Simulation summary

formula & symmetry & case & method & remark & result \\
\hline
In$_6$P$_3$AsSb$_2$ & P3m1, No. 156 & - & r²SCAN & without LO-TO splitting & highest zone-center phonon 318 cm⁻¹ \\
ZrTi$_2$Pd & P4/mmm, No. 123 & - & r²SCAN & - & resistivity times mean free path, ρλ (in the basal plane) 10.05 10⁻¹⁶ Ω m²; resistivity times mean free path, ρλ (along c) 16.82 10⁻¹⁶ Ω m² \\
Sr2SSe & P4/mmm & -2.25% biaxial strain in the (110) plane & HSE & - & calculated smallest direct gap 3.151 eV \\
In5As4Sb & R3m & - & DFT-LDA & - & bulk modulus 56 GPa \\
ZrTi$_2$Se$_6$ & R$\bar{3}$, No. 148 & - & r2SCAN+D3(BJ) & - & volume 23.1 Å³ per atom \\
Cu$_5$S$_4$Te & R3m, No. 160 & - & HSE & - & density of states within about 0.2 eV of the Fermi level 0.597 states/eV per atom \\
Au$_3$AlGa$_2$Se$_6$ & C2/m, No. 12 & - & GGA-PBEsol & - & shear modulus (Hill average) 15.26 GPa; Young's modulus (Hill average) 42.40 GPa; highest zone-centre vibration of the computed cell 318.1 cm⁻¹; energy of mixing from AuAlSe2 and AuGaSe2 in the R-3m structure 0.969 meV/atom; Poisson's ratio (Hill average) 0.390; longitudinal speed of sound in a polycrystal 3.380 km/s \\
HfZrMo2Si2 & I4mm & - & GGA-PBEsol & - & density of states within about 0.2 eV of the Fermi level 0.557 states/eV per atom; shear modulus (Hill average) 44.88 GPa; Young's modulus (Hill average) 124.4 GPa; elastic constant C11 197.8 GPa; elastic constant C12 194.7 GPa; elastic constant C13 129.2 GPa \\
WTaRu$_6$ & P$\bar{6}$m2, No. 187 & - & HSEsol & - & calculated band gap 0.00 eV \\
CsSnSb & P3m1, No. 156 & - & PET-OMAD-S (machine-learned potential) & doubtful: it relaxed to a cell whose proportions differ from the given one's by over 8% & volume 39.7 Å³ per atom \\
Ca4BiSe2I & I4/mmm & - & GGA-PBEsol & - & formation energy -1.57 eV per atom \\
Sc$_4$GeO$_8$ & C2/m, No. 12 & - & HSE06+BSE & - & binding energy of the lowest direct exciton 0.625 eV; energy of the lowest bright exciton 4.771 eV; refractive index at 589 nm with excitons 2.060 \\